Formula, System, Method, Remark, "Mean ICOHP in the starting surface of the molybdenum–molybdenum back bonds that remain intact, surface Mo subsequently bonded to 1 added S [eV]", "Mean ICOHP per intact Mo–Mo back bond in the modified surface, surface Mo carrying 1 added S [eV]"
"initially bare Mo(211), after adsorbing 1.0 S per nm²", 0.97 nm² cell, r2SCAN+rVV10, from a provisional projection; r2SCAN+rVV10's magnetism here may be an artefact, -2.32, -2.19